Simulation summary

formula  space group  method  bulk modulus [GPa]
Ti2Pd3Pt  Cmmm, No. 65  r²SCAN  194
Ca2LaMgN  P4/mmm  r²SCAN+rVV10  48
Cr4RuIr  F-43m  r²SCAN  300
CaV(CO3)2  R-3, No. 148  r²SCAN+U  101
ScWC2  R-3m, No. 166  r²SCAN  270
HfNb2Ga2  P4/mbm, No. 127  r²SCAN  161
Y8Ge3SbTe4  R-3m  r²SCAN+rVV10  66
Sc2Mn3Fe  Cmcm  r²SCAN  76
MgIn4Sn5  P4/mmm, No. 123  r²SCAN  47
CrPd5Te  P4/mmm  r²SCAN  142
AlTe  R3m  r²SCAN+rVV10  25
LiAgIn2Se4  I-4  r²SCAN+rVV10  43
CsMgBr3  P6_3/mmc, No. 194  r²SCAN+rVV10  18
Sr3TeSe2  Immm  r²SCAN+rVV10  42
Rb2HgF4  I4/mmm, No. 139  r²SCAN  38
Tb3SbO7  Cmcm, No. 63  r²SCAN  174
GdNiGa4  Cmcm  r²SCAN  96
SrPdZnSb2  P4/nmm, No. 129  r²SCAN  66
Ti2ZnC  R-3m, No. 166  r²SCAN  132
Ba3ZnGe2O8  P-3m1  r²SCAN  97
Pd2Pt3B2  C2/m, No. 12  r²SCAN  182
La7NiPt4  Cm  r²SCAN  55
KEu(SO4)2·H2O  P2_1/c, No. 14  r²SCAN  31
Zr3AuCN  P-3m1, No. 164  r²SCAN  182